Computed values

| Formula | System | Functional | Remark | Result |
|---|---|---|---|---|
| 4H-SiC | aluminum-carbon pair (Al_Si–C_i), 4H polytype, charge 0, spin 1/2, on the quasi-cubic site of Si, about Cs symmetry, nucleus: C with 1 C at 1.28 Å, 2 Si at 1.80 to 1.98 Å and 1 Al at 2.17 Å, part of the defect and with the most spin, mean of 2 alike | hybrid DFT (HSE06) | - | ¹³C isotropic hyperfine parameter a_iso 89.6 MHz; b(¹³C) (where A∥ = a + 2b) 28.7 MHz; site spin magnetisation (Voronoi-cell integration) 0.290 electrons; net s-electron spin within the atom's projector augmented-wave sphere 0.017 electrons; integrated p spin density inside the atomic PAW sphere 0.143 electrons |
| diamond (C) | interstitial carbon (C_i), charge -1, spin 1/2, about C2v symmetry, nucleus: C with 3 C at 1.30 to 1.41 Å, part of the defect and with the most spin | r²SCAN on HSE06 geometries | in a test radical the isotropic part was over 25% off the all-electron value | ¹³C isotropic hyperfine parameter a_iso 132 MHz; b(¹³C) (where A∥ = a + 2b) 80.7 MHz |